CrRu6Ir2 (space group C2/m, #12)
functional: DFT (r2SCAN)
states at the Fermi level per eV per atom of its element (Cr 3d): 0.68
states at the Fermi level per eV per atom of its element (Ru 4d): 0.89
states at the Fermi level per eV per atom of its element (Ir 5d): 0.66

spinel mercury chromium selenide
functional: DFT (r2SCAN)
states at the Fermi level per eV per atom of its element (Hg 5d): 0.001
states at the Fermi level per eV per atom of its element (Cr 3d): 0.00
states at the Fermi level per eV per atom of its element (Se 4p): 0.004

Sr3PtSn3 (space group C2/m, #12)
functional: DFT (r2SCAN)
states at the Fermi level per eV per atom of its element (Sr 4d): 0.27
states at the Fermi level per eV per atom of its element (Pt 5d): 0.27
states at the Fermi level per eV per atom of its element (Sn 5s): 0.022
states at the Fermi level per eV per atom of its element (Sn 5p): 0.34

CsRbAu2Hg2 (space group P-3m1)
functional: DFT (r2SCAN)
states at the Fermi level per eV per atom of its element (Au 5d): 0.023
states at the Fermi level per eV per atom of its element (Hg 5d): 0.005

In14GaBi (space group P4/mmm, #123)
functional: DFT (r2SCAN)
states at the Fermi level per eV per atom of its element (In 5s): 0.13
states at the Fermi level per eV per atom of its element (In 5p): 0.28
states at the Fermi level per eV per atom of its element (Ga 4s): 0.13
states at the Fermi level per eV per atom of its element (Ga 4p): 0.37
states at the Fermi level per eV per atom of its element (Bi 6s): 0.040
states at the Fermi level per eV per atom of its element (Bi 6p): 0.46

VCr2Ge (space group P42/mmc, #131)
functional: DFT (r2SCAN)
states at the Fermi level per eV per atom of its element (V 3d): 0.71
states at the Fermi level per eV per atom of its element (Cr 3d): 0.54
states at the Fermi level per eV per atom of its element (Ge 4s): 0.008
states at the Fermi level per eV per atom of its element (Ge 4p): 0.075

YSc3Al8 (space group R3m, #160)
functional: DFT (r2SCAN)
states at the Fermi level per eV per atom of its element (Y 4d): 0.92
states at the Fermi level per eV per atom of its element (Sc 3d): 1.05
states at the Fermi level per eV per atom of its element (Al 3p): 0.24

NiCu3 (space group R-3m)
functional: DFT (r2SCAN)
states at the Fermi level per eV per atom of its element (Ni 3d): 0.94
states at the Fermi level per eV per atom of its element (Cu 3d): 0.11